Computed values

| crystal | system | method | remark | Ga 1s BE shift (initial state only) vs. mean Ga BE of the defect-free film [eV] | change in the atom's initial-state Ga 1s binding energy on introducing the defect [eV] |
|---|---|---|---|---|---|
| am-InGaZnO$_4$ | Ga atom (bonded to 4 O; 3.85 Å from the defect) at interstitial H (charge -1; as a hydroxyl; nearest metals In at 2.6 Å, Zn at 2.6 Å, Ga at 2.7 Å, Ga at 2.8 Å and In at 3.0 Å) | DFT (r2SCAN) | not checked against measurements; a learned potential made the glass; metals trap two of the electrons, and in HSE06 such forms are almost never as stable as charge +1; includes a lasting rearrangement of the glass; without the cell's charged background, about 0.2 eV higher per unit of positive charge; with the core hole its sign may differ | 0.27 | 0.54 |